1. Si–Si bond scission by HF2⁻ in water for the silicon model cluster Si(SiH3)(OH)2–SiH3, 4 further explicit waters, etchant at 1 mol/L, associative path: PBE0-D3(BJ)/SMD//B3LYP-D4 (remark: this method missed its lab check) G_rel of intermediate 3 (bond cleaved, new substituent on the central atom, 25 °C, zero at isolated reactants) 29.6 kJ/mol, ΔG of the product complex vs. separated reactants (25 °C) -86.4 kJ/mol
2. reaction in water in which HO2⁻ retains its O–O bond while cleaving the Hf–O bond of a Hf(OH)3-OHf(OH)3 cluster used to model HfO2, 3 further explicit waters, etchant at 1 mol/L, a path on which the metal first binds the new group: ωB97M-V/SMD//B3LYP-D4 (remark: this method missed its lab check; includes the metal's uptake of water; the metal may hold too few waters; forms with a further bridge, which can be much lower, were left out) Gibbs energy ΔG at 25 °C of the third intermediate referenced to the separated reactants (uncleaved bond, new ligand other than water at the metal centre) -158.9 kJ/mol, relative Gibbs energy of TS4 (Hf-O bond breaking, 25 °C, separated reactants set to zero) -111.6 kJ/mol, ΔG of the product complex vs. separated reactants (25 °C) -126.6 kJ/mol